## Sc<sub>3</sub>TeSe (P2<sub>1</sub>/m, no. 11)
DFT (r2SCAN) results
mean Bader charge (Sc): 1.10 e
mean Bader charge (Te): -1.62 e
mean Bader charge (Se): -1.69 e

## BaPdAuBi<sub>2</sub> (P2<sub>1</sub>/m, no. 11)
r2SCAN+rVV10 results
mean Bader charge (Ba): 1.32 e
mean Bader charge (Pd): -0.56 e
mean Bader charge (Au): -0.86 e
mean Bader charge (Bi): 0.05 e

## La<sub>4</sub>Pd<sub>12</sub>Ge (Im-3m, no. 229)
DFT (r2SCAN) results
mean Bader charge (La): 1.55 e
mean Bader charge (Pd): -0.53 e
mean Bader charge (Ge): 0.14 e

## Ni<sub>5</sub>Pd<sub>3</sub> (P4/mmm, no. 123)
DFT (r2SCAN) results
mean Bader charge (Ni): 0.06 e
mean Bader charge (Pd): -0.10 e